According to DFT-r2SCAN, Nb substituting for Re in a sheet of ZrReS4 (1 in 6) has an electronic DOS in a window of about ±0.4 eV centered on the Fermi energy of 0.346 states/eV per atom.

According to PET-OMat-S (machine-learned potential), InAgAu₂Y₃Mg₂ (Amm2) (remark: doubtful: it relaxed to a cell whose proportions differ from the given one's by over 8%) has a bulk modulus K of 66 GPa.

According to DFT (LDA), Zn₂PtZr(110) surface (F-43m) (thickness t = 8.9 Å) has a calculated bandgap of 0.00 eV.

At the DFT-r2SCAN level, the (010) surface of LiLa2ReO6 (P21/c) (5.7 Å film) (remark: doubtful) shows a highest spin magnetic moment among all atomic sites of 0.000 μ_B.

At the DFT-r2SCAN level, CuRbFCl₂(100) surface (I4/mcm) (thickness t = 14.6 Å) shows a work function Φ of 6.34 eV.

According to PET-OMat-S (machine-learned potential), GaRuV(100) surface (I4mm) (thickness t = 10.5 Å) has a surface energy σ of 2.26 J/m2.

According to PET-OMat-S (machine-learned potential), Co₈TiLi₃Si₄ (Pm-3m) has a vt (polycrystal) of 4.240 km s⁻¹ and a Debye temperature ΘD from the average sound velocity of 637.0 K.

At the DFT (LDA) level, an As-on-Te substitution (As_Te) (site 2 of 4) in ordered Hf₀.₈Zr₀.₂Se₁.₂Te₀.₈ (P3m1) (1-in-12 replacement) shows an electronic DOS in a window of about ±0.4 eV centered on the Fermi energy of 0.238 states/eV per atom.

According to DFT (LDA), a Bi-on-Te substitution (Bi_Te) (site 4 of 8) in ordered Mg₀.₃₇₅Cd₀.₆₂₅Te (Pm) (1-in-16 replacement) (remark: doubtful: it includes the strain energy of another functional's geometry) has a substitution energy of 2.16 eV.

According to DFT-r2SCAN, Cu₇Ag (Cmmm) has a lattice constant a of 5.202 Å, a b of 10.39 Å and a lattice constant c of 3.612 Å.

According to optB88-vdW, Bi₂MgSr₂(110) surface (Cmc2₁) (thickness t = 18.8 Å) (remark: doubtful: it includes the strain energy of another functional's geometry) has a surface energy σ of 0.88 J/m2.

According to DFT-HSE06, Mg₂HgS₂Te (P3m1) has a calculated bandgap of 0.99 eV.

At the r2SCAN+SOC level, a neutral Ag-site vacancy (V_Ag) in Cu₂AgSbTe₄ (I-42m) (supercell size: 40 atoms) shows an electronic DOS in a window of about ±0.4 eV centered on the Fermi energy of 0.324 states/eV per atom.

At the PET-MAD-S 1.6 (machine-learned potential) level, Y2Pt6Si (C2/m) shows an average volume per atom of 17.7 Å3/atom.

According to BEEF-vdW, a 2D sheet of MoTaSe₄ (Cm) (1L) (remark: doubtful: it includes the strain energy of another functional's geometry) has a heat of formation of -0.65 eV/atom.

According to DFT-PBEsol, a Cr-on-vanadium substitution (Cr_V) in VNb₃Ta₂C₃ (P3m1) (1-in-4 replacement) has an electronic DOS in a window of about ±0.4 eV centered on the Fermi energy of 0.480 states/eV per atom.

At the r2SCAN+D3(BJ)-ATM level, Pd₄Ba₂SbS₇ (P1) (two solute atoms far from each other) (remark: doubtful) shows a total magnetic moment per cell of 0.333 μ_B and a highest spin magnetic moment among all atomic sites of 0.090 μ_B.

At the WC level, CrP(100) surface (I4₁md) (thickness t = 10.5 Å) shows a magnetization M of 0.36 μB per atom.

At the DFT-PBEsol level, Ga₃Co₄Mg(11-20) surface (R-3m) (thickness t = 10.1 Å) shows an electronic DOS in a window of about ±0.2 eV centered on the Fermi energy of 0.899 states/eV per atom.

According to HISS+SOC, the (010) surface of InAl2Sb3 (Cc) (6.7 Å film) has a calculated bandgap of 0.80 eV.

At the DD-PBE0 level, a Pb-on-Ge substitution (Pb_Ge) (site 3 of 4) in ordered Ge₀.₆₂₅Si₀.₃₇₅ (Amm2) (1-in-20 replacement) shows a calculated widest DOS gap near the Fermi level EF of 0.374 eV and a calculated HOMO-LUMO gap of 0.374 eV.

According to PET-OMAD-S (machine-learned potential), ordered GaP₀.₅Sb₀.₅ (Pmn2₁) has a Voigt–Reuss–Hill shear modulus of 33.73 GPa, a Hill-averaged Young's modulus of 85.42 GPa, a ν (Hill average) of 0.266, a Vickers hardness HV from an empirical formula of 5.094 GPa, an aggregate compressional wave velocity VP of 4.567 km s⁻¹ and a vt (polycrystal) of 2.578 km s⁻¹.

According to r2SCAN0, a Co-on-Cr substitution (Co_Cr) in CrScNa₂O₄ (P2/m) (1-in-4 replacement) has a calculated HOMO-LUMO gap of 3.869 eV, a total magnetic moment per cell of 13 μ_B and a highest spin magnetic moment among all atomic sites of 3.248 μ_B.

According to HSE06+D3(BJ), TiVPtSe6 (Cm) (remark: doubtful: the run may have ended in a false, metastable or unconverged electronic or spin state) has an electronic DOS in a window of about ±0.2 eV centered on the Fermi energy of 0.187 states/eV per atom, a spin polarization around the Fermi energy of 39.04 % and a highest spin magnetic moment among all atomic sites of 1.646 μ_B.

At the HSE12s+SOC level, SrGeN₂ (P2₁/c) shows a calculated bandgap of 4.11 eV.

At the DFT-HSE06 level, a neutral Mo vacancy in NbMoCo4 (R-3m) (36-atom cell) shows an electronic DOS in a window of about ±0.4 eV centered on the Fermi energy of 0.493 states/eV per atom, a spin polarization around the Fermi energy of 2.56 %, a total magnetic moment per cell of 49.03 μ_B and a highest spin magnetic moment among all atomic sites of 2.142 μ_B.

According to PET-MAD-S 1.6 (machine-learned potential), MgCd5Y8Ag2 (I4/mmm) has a Voigt–Reuss–Hill shear modulus of 29.48 GPa, a Hill-averaged Young's modulus of 75.93 GPa, a frequency of the highest optical mode at Γ in the computed cell of 225.2 cm^-1, a formation energy referenced to the P4/mmm phases of Mg₃Y₄Ag and Cd₃Y₄Ag of 0.532 meV atom⁻¹, a ν (Hill average) of 0.288 and an aggregate compressional wave velocity VP of 4.020 km s⁻¹.

At the DD-RSH-CAM level, BaO₂ (Cmce) shows a calculated widest DOS gap near the Fermi level EF of 6.253 eV and a calculated HOMO-LUMO gap of 6.253 eV.

According to HSE12s, Al₂Nb₃(100) surface (P4/mbm) (thickness t = 7.0 Å) has a work function Φ of 4.17 eV.

At the DFT-r2SCAN level, Co5Rh2Ni (Cm) shows an average volume per atom of 11.7 Å3/atom.

At the DFT-PBEsol level, LaRuAsO (P4/nmm) shows an average volume per atom of 17.6 Å3/atom.

At the r2SCANh level, ordered TiPtGe₀.₇₅Si₀.₂₅ (R3m) shows a calculated widest DOS gap near the Fermi level EF of 1.640 eV and a calculated HOMO-LUMO gap of 1.640 eV.